At the DFT-r2SCAN level, a freestanding 3.22-nm-thick (010)-oriented thin film of zirconium disilicide [Cmcm, no. 63] (atomic layers: 21, termination: Si on Zr (both surfaces), as-cut outer layer spacing: 2.14 Å, temperature: 300 K, current direction: [001], projection: atomic spheres) shows a surface-state fraction G$_{SS}$/G of the ballistic conductance (states over 75% localised within 5 Å of the surface) of 39 %.